Calculated properties

Na3Ca2WO6 in C2/m by r2SCAN+U → electron effective mass 4.60 m_0
La3MnFeS7 in No. 173 by r2SCAN → per-atom electron population of the occupied La(5d) states 1.7, per-atom electron population of the occupied La(4f) states 0.2, barycentre of the filled part of the La 4f band referenced to the valence band edge E_v -1.77 eV, per-atom electron population of the occupied Mn(3d) states 5.3, barycentre of the filled part of the Mn 3d band referenced to the valence band edge E_v -2.60 eV, per-atom electron population of the occupied Fe(3d) states 6.2